First-principles data

DFT (r2SCAN) gives PaMn₂Si₂C (P4/mmm) a real part of the dielectric constant at a wavelength of 633 nm of 1.5 and a dielectric loss factor ε″ at 633 nm wavelength of 17.
r²SCAN+rVV10 gives Zr₃SbS₈ (R3̄m) a real part of the dielectric constant at a wavelength of 633 nm of 11 and a dielectric loss factor ε″ at 633 nm wavelength of 5.4.
DFT (r2SCAN) gives Y₃RhPt₂AlSn₂ (Amm2) a real part of the dielectric constant at a wavelength of 633 nm of 9.7 and a dielectric loss factor ε″ at 633 nm wavelength of 18.
DFT (r2SCAN) predicts that Sr₅CaZn₆ (Cmmm) has a real part of the dielectric constant at a wavelength of 633 nm of -6.6 and a dielectric loss factor ε″ at 633 nm wavelength of 12.
r²SCAN+rVV10 predicts that La₆As₂TeSe₃ (C2/m) has a real part of the dielectric constant at a wavelength of 633 nm of 3.3 and a dielectric loss factor ε″ at 633 nm wavelength of 1.7.
DFT (r2SCAN) predicts that HfIn (P2/m) has a real part of the dielectric constant at a wavelength of 633 nm of 2.8 and a dielectric loss factor ε″ at 633 nm wavelength of 20.
DFT (r2SCAN) gives La₂CuZnSi₂ (P6̄m2) a real part of the dielectric constant at a wavelength of 633 nm of 3.6 and a dielectric loss factor ε″ at 633 nm wavelength of 18.
DFT (r2SCAN) gives CaLa₅Al₃ (P6₃/mcm) a real part of the dielectric constant at a wavelength of 633 nm of -6.3 and a dielectric loss factor ε″ at 633 nm wavelength of 24.
DFT (r2SCAN) gives TiTa₂NbC₄ (P2/m) a real part of the dielectric constant at a wavelength of 633 nm of -2.0 and a dielectric loss factor ε″ at 633 nm wavelength of 8.9.
DFT (r2SCAN) predicts that Ca₄PdAg₃ (P4/mmm) has a real part of the dielectric constant at a wavelength of 633 nm of -10 and a dielectric loss factor ε″ at 633 nm wavelength of 7.6.
DFT (r2SCAN) predicts that Ba₂In₄Ga₃Bi (P4̄m2) has a real part of the dielectric constant at a wavelength of 633 nm of -2.7 and a dielectric loss factor ε″ at 633 nm wavelength of 24.
DFT (r2SCAN) predicts that Sr3Pd4Al2 (C2/m) has a real part of the dielectric constant at a wavelength of 633 nm of -7.2 and a dielectric loss factor ε″ at 633 nm wavelength of 7.2.
DFT (r2SCAN) predicts that V2Cr3Ge (P63/mmc) has a real part of the dielectric constant at a wavelength of 633 nm of 3.0 and a dielectric loss factor ε″ at 633 nm wavelength of 33.
DFT (r2SCAN) predicts that Zn₆Ga₂Al (C2/m) has a real part of the dielectric constant at a wavelength of 633 nm of -29 and a dielectric loss factor ε″ at 633 nm wavelength of 40.
DFT (r2SCAN) predicts that Y₂CuZn₃Ga₄ (P4̄m2) has a real part of the dielectric constant at a wavelength of 633 nm of -1.2 and a dielectric loss factor ε″ at 633 nm wavelength of 22.
DFT (r2SCAN) gives Pd₃Pb₂As (Cmc2₁) a real part of the dielectric constant at a wavelength of 633 nm of -6.8 and a dielectric loss factor ε″ at 633 nm wavelength of 20.
DFT (r2SCAN) gives Hf₂NbSi₂ (P4/mbm) a real part of the dielectric constant at a wavelength of 633 nm of 3.3 and a dielectric loss factor ε″ at 633 nm wavelength of 18.
DFT (r2SCAN) predicts that WMo₃ (Pm3̄n) has a real part of the dielectric constant at a wavelength of 633 nm of -10 and a dielectric loss factor ε″ at 633 nm wavelength of 37.
DFT (r2SCAN) gives La₂Rh₆GeB (Pmmn) a real part of the dielectric constant at a wavelength of 633 nm of 0.29 and a dielectric loss factor ε″ at 633 nm wavelength of 21.
DFT (r2SCAN) gives URh6Si4 (P-6m2) a real part of the dielectric constant at a wavelength of 633 nm of 3.9 and a dielectric loss factor ε″ at 633 nm wavelength of 26.
DFT (r2SCAN) gives Ti4Rh4Pt5 (I4/m) a real part of the dielectric constant at a wavelength of 633 nm of 7.1 and a dielectric loss factor ε″ at 633 nm wavelength of 33.
DFT (r2SCAN) predicts that La2Ru3IrGe4 (P-4m2) has a real part of the dielectric constant at a wavelength of 633 nm of 7.6 and a dielectric loss factor ε″ at 633 nm wavelength of 15.
DFT (r2SCAN) gives CeFeH₅ (Immm) a real part of the dielectric constant at a wavelength of 633 nm of 6.0 and a dielectric loss factor ε″ at 633 nm wavelength of 7.0.
DFT (r2SCAN) gives Hf₂Ir₅Sn (Pbam) a real part of the dielectric constant at a wavelength of 633 nm of 16 and a dielectric loss factor ε″ at 633 nm wavelength of 24.